Calculated properties

## LaFeCoB2 [I-4m2], neutral Fe-on-Co antisite, 25-atom cell, from the pure elements
GGA-PBEsol results
formation energy: 0.4 eV

## CdAl4P4Se [R3m], neutral Al-on-P antisite (site 1 of 4), 40-atom cell, from the pure elements
r2SCAN+D3(BJ)-ATM results
remark: doubtful
formation energy: 4.0 eV

## TaZr2Se6, neutral vacant Zr site in a sheet, 36-atom cell, from the pure elements
r2SCAN meta-GGA results
formation energy: 4.2 eV

## Ti2Si3C5 [#44], neutral H interstitial defect, 50-atom cell, from the pure elements
r2SCAN+D3(BJ)-ATM results
formation energy: 0.6 eV

## InSc2N3 [#123], neutral vacant N site (next to 4 In and 2 Sc), 48-atom cell, from the pure elements
r2SCAN meta-GGA results
formation energy: 2.0 eV

## Cr6UP4 [#187], neutral antisite Cr on the P sublattice (9-fold site), 33-atom cell, from the pure elements
r2SCAN meta-GGA results
formation energy: 3.0 eV

## RbGaSbH [P3m1], neutral Ga-on-Sb antisite, 36-atom cell, from the pure elements
r2SCAN meta-GGA results
formation energy: 1.6 eV

## ZnMg7O8 [#123], neutral vacant O site (site 1 of 4), 32-atom cell, from the pure elements
r2SCAN meta-GGA results
formation energy: 6.6 eV

## BiSb2GaTe6 [P1], neutral Te vacancy (next to 2 Ga), 30-atom cell, from the pure elements
rVV10 results
formation energy: 1.0 eV

## Y9Al3N2 [P-3m1], neutral N interstitial, 28-atom cell, from the pure elements
TM results
remark: doubtful: it includes the strain energy of another functional's geometry
formation energy: -4.6 eV

## Pd4Sr2Ge3Si [#115], neutral vacant Sr site, 30-atom cell, from the pure elements
PET-OMAD-S (machine-learned potential) results
formation energy: 3.4 eV

## Ag3Sc2 [#139], neutral vacant Sc site, 25-atom cell, Sc-rich
OFR2 results
remark: doubtful: it includes the strain energy of another functional's geometry
formation energy: 2.3 eV